Simulation summary

When Mo on Hf's site in monoclinic HfO2 (P21/c) (charge -2, spin 1, about C1 symmetry, nucleus: Mo with 6 O at 2.06 to 2.36 Å, part of the defect and with the most spin) is calculated with r²SCAN on HSE06 geometries (remark: transition-metal guests' couplings missed their lab check; this charge is never the stable one; the orbital term is left out, and may be large), the isotropic ⁹⁵Mo hyperfine coupling a is 106 MHz and the axial ⁹⁵Mo hyperfine coupling b (A∥ = a + 2b) is -10.3 MHz.